- free pair of neutral magnesium and antimony atoms, lowest-energy electronic solution found: scalar-relativistic r2SCAN HOMO energy at 0.6 Å -2.75 eV, HOMO energy at 0.7 Å -4.84 eV, HOMO energy at 0.8 Å -6.28 eV, HOMO energy at 0.9 Å -6.24 eV, HOMO energy at 1 Å -6.29 eV, HOMO energy at 1.1 Å -6.04 eV
- an isolated pair of neutral Mg and Cr atoms, lowest electronic state found: scalar-relativistic r2SCAN HOMO energy at 0.45 Å -5.23 eV, HOMO energy at 0.5 Å -5.57 eV, HOMO energy at 0.6 Å -5.50 eV, HOMO energy at 0.7 Å -5.40 eV, HOMO energy at 0.8 Å -4.64 eV, HOMO energy at 0.9 Å -2.49 eV